formula, symmetry, case, method, remark, result
(103) Ba₃Lu₂O₆ surface, #139, terminated by Ba over 2 O, r2SCAN meta-GGA, -, outward relaxation of surface Ba atoms relative to the slab center -0.39 angstrom
(011̄2) F₆MnSn surface, #148, "terminated by F over 2 F, from the bulk band edges", HSE06 hybrid DFT, -, IP 8.90 eV
Ba₂C₂F₃O₆Y, #60, Y-on-Ba antisite, r2SCAN with HSE06 band edges, further charges may be stable, (1−/1+) thermodynamic transition level above the valence band edge 5.49 eV; (1−/1+) thermodynamic transition level below the conduction band edge 1.88 eV; (3−/1−) thermodynamic transition level above the valence band edge 6.28 eV; (3−/1−) thermodynamic transition level below the conduction band edge 1.09 eV
Li6Ho(BO3)3, P21/c, "Li vacancy, site 4e at 0.43 0.0 0.32", HSE06 hybrid DFT, further charges may be stable; 4f levels left out, (1−/0) thermodynamic transition level above the valence band edge 0.67 eV; (1−/0) thermodynamic transition level below the conduction band edge 5.92 eV